DFT results

| formula | space group | theory | result |
|---|---|---|---|
| Mg-Rh compound MgRh7 | Fm-3m | r2SCAN meta-GGA | permittivity at 633 nm (ε1) -34; permittivity at 633 nm (ε2) 22 |
| α-Bi5O7I | - | r2SCAN shifted to the HSE06 gap + spin-orbit coupling | refractive index at 589 nm (along a) 2.53; refractive index at 589 nm (along b) 2.55; refractive index at 589 nm (along c) 2.48 |
| LiTa2SbO8 | Cmmm | r2SCAN meta-GGA | nearest neighbours (Ta–O) 1.94 Å; nearest neighbours (Sb–O) 1.96 Å; nearest neighbours (Li–O) 2.10 Å |
| TlCuSnTe3 (thallium copper tin telluride) | P21/m | r2SCAN+rVV10 | formation energy -0.21 eV/atom |
| Li-Yb-Cd compound LiYb3Cd2 | P-3m1 | r2SCAN meta-GGA | reflectance (450 nm) 48 %; reflectance (550 nm) 51 %; reflectance (633 nm) 64 %; reflectance (650 nm) 65 % |
| NaTiSe2 | R-3m | HSE06 hybrid DFT | calculated least direct gap 1.98 eV |
| lead diformate (C2H2O4Pb) | P212121 | r2SCAN+rVV10 | electrons per atom (filled shells, Pb 6s) 1.9; band centre from the valence band top (filled shells, Pb 6s) -5.29 eV; electrons per atom (filled shells, Pb 6p) 0.9; band centre from the valence band top (filled shells, Pb 6p) -4.07 eV; electrons per atom (filled shells, H 1s) 0.8; band centre from the valence band top (filled shells, H 1s) -6.08 eV |
| TlAgCrCl6 (thallium silver chromium chloride) | C2 | r2SCAN+U+rVV10 | magnetic moment 0.00 μB/atom |
| Rb2SiSe2S | C2/m | r2SCAN + spin-orbit coupling | valence spin splitting 0.00 meV; valence spin splitting coefficient α 0.00 eV Å; conduction spin splitting 0.00 meV; conduction spin splitting coefficient α 0.00 eV Å |
| SrIrO3 (strontium iridium oxide) | C2/c | r2SCAN meta-GGA | width of hyperbolic range 1.15 eV; mean interband ε2 from 800 to 2500 nm 0.41 |
| Cs2TcBrCl5 | I4mm | r2SCAN+rVV10 | electrons per atom (filled shells, Cs 5p) 6.0; band centre from the valence band top (filled shells, Cs 5p) -6.24 eV; electrons per atom (filled shells, Tc 4d) 5.1; band centre from the valence band top (filled shells, Tc 4d) -2.65 eV; electrons per atom (filled shells, Br 4p) 5.4; band centre from the valence band top (filled shells, Br 4p) -1.32 eV |
| Zr3InS | Cmcm | r2SCAN meta-GGA | quadrupole coupling size (S) 2.76 MHz; highest NQR line (S) 1.45 MHz |
| C18H24CuN6O10 | P-1 | r2SCAN+rVV10 shifted to the HSE06 gap | onset of direct absorption at 1 per μm 5.15 eV; calculated onset above band gap 1.39 eV; onset of direct absorption at 10 per μm 5.64 eV; direct absorption at 589 nm 0.00 per μm; efficiency of an ideal solar cell 0.5 μm thick by direct absorption 0.0 % |
| Y-Mg-Rh compound YMgRh4 | F-43m | r2SCAN meta-GGA | mean Bader basin volume (Y) 14.3 Å³; mean Bader basin volume (Mg) 6.2 Å³; mean Bader basin volume (Rh) 20.0 Å³ |
| Zn2InSbO6 | R3 | r2SCAN meta-GGA | bulk over shear modulus 2.50; longitudinal sound speed 6.45 km/s; transverse sound speed 3.30 km/s; mean sound speed 3.69 km/s; Debye temperature 489 K; minimum lattice thermal conductivity 1.4 W/(m K) |
| C10H12N2O6S2 | P21/c | r2SCAN+rVV10 | electrons per atom (filled shells, C 2p) 2.9; band centre from the valence band top (filled shells, C 2p) -4.78 eV; electrons per atom (filled shells, H 1s) 0.6; band centre from the valence band top (filled shells, H 1s) -7.06 eV; electrons per atom (filled shells, O 2p) 4.9; band centre from the valence band top (filled shells, O 2p) -3.55 eV |